[PBE+D3(BJ)] SrBi2O4 (space group C2/m), sheet, 2 layers: cleavage energy Ecl = 0.5 J m⁻²
[rev-vdW-DF2] Sc2Ge2Se5 (space group P-3m1), 2D sheet, 2 layers: cleavage energy Ecl = 0.3 J m⁻²